Calculated properties

Calculations on ZrOTe [P2₁3] with r2SCAN+rVV10 yield a volume of 18.5 Å³/atom.

Calculations on padmaite (BiPdSe) with r2SCAN yield a volume of 22.9 Å³/atom.

With r2SCAN, we obtain for Ba₂Nb₅O₉ [P4/mmm] a magnetic moment of 0.00 μB/atom.

With r2SCAN, we obtain for MnRuIrGa [F-43m] a formation energy of -0.45 eV/atom.

Calculations on TaB₃ [P6̄2m] with r2SCAN yield a volume of 8.5 Å³/atom.

Calculations on Li₂UF₈ [I4/m] with r2SCAN+rVV10 yield a calculated least direct gap of 3.25 eV.

Calculations on KCr₃O₈ [C2/m] with PBE yield a formation energy of -1.94 eV/atom.

With PBE, we obtain for B2 YRh a magnetic moment of 0.00 μB/atom.

Calculations on Cs₃CoF₆ [Fm3̄m] with r2SCAN yield a magnetic moment of 0.00 μB/atom.

Calculations on zinc arsenide [Aea2] with HSE06 with spin-orbit coupling yield an excess of the least direct gap over the band gap by HSE06 with spin-orbit coupling of 0.00 eV and a narrowing of HSE06's band gap by spin-orbit coupling of 0.09 eV.

Calculations on Cs₂Ag₂F₉ [C2/m] with r2SCAN (remark: the magnetic order is undecided) yield a magnetic moment of 0.08 μB/atom.

With r2SCAN, we obtain for K₂CoH₇ [P4₂nm] a formation energy of -0.23 eV/atom.